Simulation summary

A neutral K-on-Ag antisite defect (K<sub>Ag</sub>) in AgI<sub>3</sub>KLi in Pmm2 (24 atoms/cell) was studied in PBEsol, where its mean radial shift ⟨Δr⟩ of the defect's first neighbours (negative if inward) equals 0.429 Å and its max. displacement of host atoms equals 0.622 Å.
A neutral Mo vacancy (V<sub>Mo</sub>) (site 1 of 2) in ordered W<sub>0.25</sub>Mo<sub>0.75</sub>N in P-3m1 (32 atoms/cell) was studied in PBE, where its mean radial shift ⟨Δr⟩ of the defect's first neighbours (negative if inward) equals 0.029 Å and its max. displacement of host atoms equals 0.174 Å.
Within PBE, a neutral Sn-on-Zn antisite defect (Sn<sub>Zn</sub>) in MgO<sub>6</sub>Sn<sub>2</sub>Zn in R3 (40 atoms/cell) is found to have a mean radial shift ⟨Δr⟩ of the defect's first neighbours (negative if inward) of 0.196 Å and a max. displacement of host atoms of 0.214 Å.
A neutral Si vacancy (V<sub>Si</sub>) (site 4 of 8) in ordered Ge<sub>0.2</sub>Si<sub>0.8</sub> in Cm (30 atoms/cell) was studied in PBEsol, where its mean radial shift ⟨Δr⟩ of the defect's first neighbours (negative if inward) equals -0.333 Å and its max. displacement of host atoms equals 0.353 Å.
A neutral O vacancy (site 5 of 7) in NaBH8O7 in P-1 (34-atom cell) was studied in PBE+D3(BJ), where its mean radial shift ⟨Δr⟩ of the defect's first neighbours (negative if inward) equals -1.043 Å and its max. displacement of host atoms equals 1.092 Å.
Within PBEsol, a neutral Zn vacancy (V<sub>Zn</sub>) in GeN<sub>2</sub>Zn in R3m (-0.8% biaxial strain in the (0001) plane of the ordered structure, 28-atom supercell) is found to have a mean radial shift ⟨Δr⟩ of the defect's first neighbours (negative if inward) of -0.012 Å and a max. displacement of host atoms of 0.075 Å.
A neutral Pd vacancy (V<sub>Pd</sub>) (site 2 of 2) in Ni<sub>2</sub>Pd<sub>3</sub>PtSi<sub>3</sub> in Amm2 (36 atoms/cell) was studied in PBEsol, where its mean radial shift ⟨Δr⟩ of the defect's first neighbours (negative if inward) equals -0.017 Å and its max. displacement of host atoms equals 0.215 Å.
Within PBEsol, a neutral Ba vacancy in BaAl4 in I4/mmm (25-atom cell) is found to have a mean radial shift ⟨Δr⟩ of the defect's first neighbours (negative if inward) of -0.025 Å and a max. displacement of host atoms of 0.058 Å.
Within r²SCAN, a neutral P vacancy (V<sub>P</sub>) in In<sub>4</sub>N<sub>3</sub>P in P-43m (32 atoms/cell) is found to have a mean radial shift ⟨Δr⟩ of the defect's first neighbours (negative if inward) of -0.224 Å and a max. displacement of host atoms of 0.224 Å.
A neutral Sc vacancy (V<sub>Sc</sub>) in Cd<sub>3</sub>Sc in P6<sub>3</sub>/mmc (24 atoms/cell) was studied in r²SCAN, where its mean radial shift ⟨Δr⟩ of the defect's first neighbours (negative if inward) equals -0.069 Å and its max. displacement of host atoms equals 0.097 Å.
Within r²SCAN, a neutral Pb vacancy (V<sub>Pb</sub>) (site 4 of 5) in HfO<sub>15</sub>Pb<sub>5</sub>Ti<sub>4</sub> in Cm (25 atoms/cell) is found to have a mean radial shift ⟨Δr⟩ of the defect's first neighbours (negative if inward) of 0.067 Å and a max. displacement of host atoms of 0.210 Å.
A neutral Ba vacancy (V<sub>Ba</sub>) in orthorhombic perovskite BaO<sub>3</sub>Ti (30 atoms/cell) was studied in PBEsol, where its mean radial shift ⟨Δr⟩ of the defect's first neighbours (negative if inward) equals 0.039 Å and its max. displacement of host atoms equals 0.091 Å.
Within PBEsol, a neutral Ge vacancy (V<sub>Ge</sub>) (site 7 of 9) in ordered Sn<sub>0.1</sub>Ge<sub>0.9</sub> in R3m (30 atoms/cell) is found to have a mean radial shift ⟨Δr⟩ of the defect's first neighbours (negative if inward) of -0.400 Å and a max. displacement of host atoms of 0.429 Å.
Within PBEsol, a neutral Mn vacancy in MnNiF4 in Cmmm (24-atom cell) is found to have a mean radial shift ⟨Δr⟩ of the defect's first neighbours (negative if inward) of 0.131 Å and a max. displacement of host atoms of 0.214 Å.
A neutral Sc-on-Y antisite defect (Sc<sub>Y</sub>) (site 2 of 4) in InN<sub>12</sub>Sc<sub>2</sub>Y<sub>9</sub> in C2/m (24 atoms/cell) was studied in PBE, where its mean radial shift ⟨Δr⟩ of the defect's first neighbours (negative if inward) equals -0.067 Å and its max. displacement of host atoms equals 0.105 Å.
A neutral Mg vacancy (V<sub>Mg</sub>) (site 2 of 2) in CdMg<sub>2</sub>O<sub>6</sub>Zn<sub>3</sub> in R3 (24 atoms/cell) was studied in PBEsol, where its mean radial shift ⟨Δr⟩ of the defect's first neighbours (negative if inward) equals 0.197 Å and its max. displacement of host atoms equals 0.217 Å.
Within PBE, a neutral Mo-on-P antisite in NiMoP2 in P63/mmc (32-atom cell) is found to have a mean radial shift ⟨Δr⟩ of the defect's first neighbours (negative if inward) of 0.167 Å and a max. displacement of host atoms of 0.258 Å.
A neutral S vacancy (V<sub>S</sub>) (site 1 of 4) in ordered Mg<sub>0.25</sub>Zn<sub>0.75</sub>S in P3m1 (32-atom supercell at +1% (0001) epitaxial strain) was studied in PBEsol, where its mean radial shift ⟨Δr⟩ of the defect's first neighbours (negative if inward) equals -0.185 Å and its max. displacement of host atoms equals 0.666 Å.
A neutral O vacancy (V<sub>O</sub>) (site 3 of 3) in ordered Zr<sub>0.25</sub>Ti<sub>0.75</sub>O<sub>2</sub> in C222 (36 atoms/cell) was studied in PBE, where its mean radial shift ⟨Δr⟩ of the defect's first neighbours (negative if inward) equals 0.257 Å and its max. displacement of host atoms equals 0.282 Å.
A neutral Bi vacancy (V<sub>Bi</sub>) in BiNaSSe in R3m (28 atoms/cell) was studied in PBEsol, where its mean radial shift ⟨Δr⟩ of the defect's first neighbours (negative if inward) equals 0.174 Å and its max. displacement of host atoms equals 0.264 Å.
A neutral Te-on-Se antisite defect (Te<sub>Se</sub>) in SeTeW in P6<sub>3</sub>mc (24 atoms/cell) was studied in r2SCAN+D3(BJ), where its mean radial shift ⟨Δr⟩ of the defect's first neighbours (negative if inward) equals 0.054 Å and its max. displacement of host atoms equals 0.054 Å.
A neutral O vacancy (site 2 of 2) in GeSiO4 in C2221 (24-atom cell) was studied in PBE, where its mean radial shift ⟨Δr⟩ of the defect's first neighbours (negative if inward) equals -0.287 Å and its max. displacement of host atoms equals 0.614 Å.
Within PBE, a neutral lattice vacancy (V<sub>Fe</sub>) in Fe in I4/mmm (32 atoms/cell) is found to have a mean radial shift ⟨Δr⟩ of the defect's first neighbours (negative if inward) of -0.018 Å and a max. displacement of host atoms of 0.039 Å.
A neutral P vacancy (V<sub>P</sub>) (next to 4 Ta and 2 W) in MoP<sub>3</sub>TaW in Amm2 (30 atoms/cell) was studied in PBEsol, where its mean radial shift ⟨Δr⟩ of the defect's first neighbours (negative if inward) equals -0.013 Å and its max. displacement of host atoms equals 0.074 Å.